Zn2Cd3In2S8 (F222) / r2SCAN+D3(BJ)-ATM (remark: doubtful: it includes the strain energy of another functional's geometry) / excess enthalpy over a mechanical mixture of I-4m2 Zn5In2S8 and I-4m2 Cd5In2S8: 7.167 meV per atom